First-principles data

Compound & Space group & System & Functional & Lowest plasmon energy for the electric field along the most conductive direction or averaged over directions [eV] \\
\hline
tetragonal KPd2Cd2 & I4/mmm, no. 139 & wavelength: 633, thickness: 10 & r²SCAN, for the best-conducting or the mean polarisation & 6.35 \\
rhombohedral Li2PtGa2 & R-3m, no. 166 & - & r²SCAN, for the best-conducting or the mean polarisation & 14.94 \\